AgLiSe (P4/nmm), biaxially strained by -1% in the (001) plane; DFT-PBEsol; strain energy per atom 1.176 meV per atom; average of the two in-plane principal stresses (tension taken as positive) -1.048 GPa
Ge2N4Si (P2_1/m), biaxially strained by -2.4% in the (010) plane; SevenNet-l3i5+D3(BJ) (machine-learned potential); strain energy per atom 17.93 meV per atom; average of the two in-plane principal stresses (tension taken as positive) -10.36 GPa
MoO6W (P2_1/m), biaxially strained by -0.5% in the (001) plane; SevenNet-0 (machine-learned potential); strain energy per atom 0.466 meV per atom; average of the two in-plane principal stresses (tension taken as positive) -1.042 GPa
AsIn2P (Cm), -1% uniaxial strain parallel to [100]; DFT (LDA); strain energy per atom 0.660 meV per atom; applied uniaxial stress (σ > 0 for tension) -0.806 GPa
AlBNP (Cm), -0.5% uniaxial strain parallel to [001]; DFT-r2SCAN; strain energy per atom 0.219 meV per atom; applied uniaxial stress (σ > 0 for tension) -1.191 GPa
AsGaInSb (R3m), -0.75% uniaxial strain parallel to [11-20]; PET-MAD-S 1.6 (machine-learned potential); strain energy per atom 0.349 meV per atom; applied uniaxial stress (σ > 0 for tension) -0.542 GPa
D019 GaTi3 (P6_3/mmc), [11-20], [0001] shear strain component = +1.5%; PET-OMat-S (machine-learned potential); strain energy per atom 0.633 meV per atom; shear stress component 0.872 GPa
InN3ScY (I4mm), biaxially strained by -2% in the (100) plane; MACE-MPA-0 (machine-learned potential); strain energy per atom 11.02 meV per atom; average of the two in-plane principal stresses (tension taken as positive) -6.974 GPa